First-principles data

| formula | method | remark | rate per path of hopping in the easiest direction (25 °C) [s⁻¹] | rate per path of hopping in the easiest direction (100 °C) [s⁻¹] | rate per path of hopping in the easiest direction (250 °C) [s⁻¹] | rate per path of hopping in the easiest direction (400 °C) [s⁻¹] |
|---|---|---|---|---|---|---|
| single adsorbed iridium atom on (111)-oriented copper strained 1.5% in biaxial tension | transition-state theory on RPBE with r2SCAN+rVV10's prefactor | not checked against measurements; functionals disagree on its spin; only a scale, as the barrier is under 3 kT | 8.1e+10 | 1.5e+11 | 2.9e+11 | 4.2e+11 |
| one adsorbed W atom on an Ru(0001) substrate | transition-state theory on RPBE with r2SCAN+rVV10's prefactor | the same calculation in r2SCAN+rVV10 missed its lab check on barriers | 120 | 14000 | 3.2e+06 | 6.5e+07 |